DFT results

crystal & symmetry & case & method & remark & result \\
\hline
orthorhombic Al2Ti & No. 65 & complex of one Ti atom on an Al site and one Al vacancy, in the setting with a < b & r2SCAN meta-GGA & not checked against measurements; uses lower magnetic states in which it wasn't relaxed & migration volume (along a) 2.3 Å³; Vineyard attempt frequency (along a) 6.9 THz; magnitude of the saddle's imaginary frequency (along a) 4.9 THz \\
the aqueous cleavage of the Si-N bond of Si(OH)3-NH2 (a cluster model of silicon nitride) by F⁻ & - & 4 further explicit waters, etchant at 1 mol/L, associative path & ωB97M-V/SMD//B3LYP-D4 & this method missed its lab check; ωB97M-V's Si-N barriers are far below those from measured etch rates & gas-phase electronic part of the Gibbs energy barrier at 25 °C -95.9 kJ/mol; continuum solvation part of the Gibbs energy barrier at 25 °C 63.5 kJ/mol; zero-point part of the Gibbs energy barrier at 25 °C 12.0 kJ/mol; thermal enthalpy part of the Gibbs energy barrier at 25 °C -7.8 kJ/mol; entropic (-TΔS) part of the Gibbs energy barrier at 25 °C 68.7 kJ/mol \\
amorphous HfO2 with 6.7 OH per nm² & - & reaction HfI4 → HfI3* + I*, 1.19 nm² cell & r2SCAN+rVV10 & one patch of a glass that a learned potential made & Bader charge of the reacting O atom at the transition state -1.32 e; Bader charge of the reacting I atom at the transition state -0.70 e \\
Ru(EtCp)2 adsorbed on bare monoclinic ZrO2(-111) & - & molecularly adsorbed at 0.75 per nm² & rev-vdW-DF2//r2SCAN+rVV10 & not checked against measurements & adsorption energy (negative if bound) -0.97 eV \\
In-Ga-Zn oxide (amorphous, 3:1:2 metal atomic ratio) & - & O atom (bonded to 2 In and 1 Zn; 3.34 Å from the defect) at interstitial H (charge -1; as a hydroxyl; nearest metals Zn at 2.3 Å, Zn at 2.5 Å, In at 2.8 Å, In at 2.8 Å and Zn at 2.9 Å) & r2SCAN meta-GGA & not checked against measurements; a learned potential made the glass; it may ionize in a larger cell; metals trap two of the electrons, and in HSE06 such forms are almost never as stable as charge +1; without the cell's charged background, about 0.2 eV higher per unit of positive charge; with the core hole its sign may differ & initial-state O 1s binding-energy shift (relative to its element's mean in the defect-free film) -0.10 eV; initial-state O 1s binding-energy shift (relative to the same atom without the defect) 0.07 eV \\
polar orthorhombic (Pca21) HfO2 with Ti on 12.5% of the cation sites & - & stress-free, one quasi-random Hf28Ti4O64 cell & r2SCAN meta-GGA & not checked against measurements & lattice constant a 5.239 Å; lattice constant b 4.990 Å; lattice constant c 5.034 Å \\
Si(001)-(2×1):Cl at an in-plane strain of −1.5% & - & reaction H2(g) + Cl* → H* + HCl(g) (exchange with a surface group; the two bonds swap partners) at a surface Si atom, 2.29 nm² supercell & RPBE//r2SCAN+rVV10 & not checked against measurements & adsorption energy before reaction (negative if bound) 0.02 eV; reaction energy (from the separated reactants to the separated products) 0.46 eV; reaction energy (from the separated reactants to the adsorbed products, before desorption) 0.51 eV; desorption energy of the gaseous product -0.05 eV \\
amorphous SiO2 with an OH coverage of 4.1 nm⁻² & - & etch step (*O)2SiF2 + HF(g) → (*O)SiF3 + *OH (HF breaking the Si-O back bond; once the site has reacted with 1 HF), 1.45 nm² cell, Si site starting with 1.57 and 1.58 Å bonds to F and 1.59 and 1.61 Å bonds to O & transition-state theory on RPBE//r2SCAN+rVV10 & r2SCAN+rVV10 missed its lab check on barriers; one patch of a glass that a learned potential made; one site of one small amorphous model; the surface is metastable, as it has a lower form & log10 of the rate of crossing the barrier in s⁻¹ (from the gas at 1 Torr, per free site, 25 °C) -16.2; log10 of the rate of crossing the barrier in s⁻¹ (from the gas at 1 Torr, per free site, 250 °C) -8.2; log10 of the rate of crossing the barrier in s⁻¹ (from the gas at 1 Torr, per free site, 600 °C) -3.8; log10 of the rate constant of crossing the barrier in s⁻¹ (from the adsorbed state, 25 °C) -10.1; log10 of the rate constant of crossing the barrier in s⁻¹ (from the adsorbed state, 250 °C) -0.4 \\